DFT results

## cubic BaSiF6 (Fm-3m)
DFT-r2SCAN results
E_f: -3.8 eV atom⁻¹
experiment: BaSiF6 (R-3m): formation enthalpy = -2952 kJ/mol

## trigonal ordered Cd0.75Zn0.25S0.75Te0.25 (P3m1)
DFT-r2SCAN results
E_f: -0.7 eV atom⁻¹